First-principles data

vapor-phase ligand metathesis of TaCl5 with Ga(CH3)3 giving Ta(CH3)Cl4 and Ga(CH3)2Cl by ωB97X-D3(BJ) -> length of the reacting Ta–Cl bond in the first reactant 2.27 Å, MBO(Ta–Cl) for the reacting bond in the first reactant 1.22, first reactant's Hirshfeld charge on tantalum 0.61 e, d(Ga–C) of the reacting bond in the second reactant 1.97 Å, MBO of the reacting Ga–C bond in reactant 2 1.03, q_Hirshfeld(Ga) in reactant 2 0.52 e
vapor-phase ligand metathesis of TaI5 with TiCl4 giving TaClI4 and TiCl3I by ωB97X-D3(BJ) -> length of the new tantalum–chlorine bond in the first reaction product 2.31 Å, Ta-Cl Mayer BO (bond formed, product 1) 1.17, Hirshfeld atomic charge of tantalum in product 1 0.38 e, distance between the newly bonded Ti and I atoms in the second product 2.50 Å, Ti–I Mayer bond order in the second product (new bond) 1.30, Hirshfeld (stockholder) charge on the second product's Ti atom 0.36 e